Computed values

When the reaction O-Si(nPr)(OMe)2* + H → O-Si(nPr)(OMe)* + MeOH (ligand's removal by a hydrogen atom; following O-H* + Si(nPr)(OMe)3 → O-Si(nPr)(OMe)2* + MeOH; the grafted Si is bonded to one O of the surface) on α-cristobalite SiO2(101) terminated by 4.9 non-geminal single silanol groups per nm² (1.63 nm² surface cell) is calculated with ωB97M-V//r2SCAN+rVV10 with a CCSD(T) cluster correction (remark: not checked against measurements), the Ea (relative to the adsorbed state) is 1.68 eV, the saddle-point energy relative to the separated reactants is 1.69 eV, the backward barrier from the adsorbed products is 1.03 eV and the ΔE‡_overall, largest rise from any state to a subsequent one, desorption step included is 1.69 eV.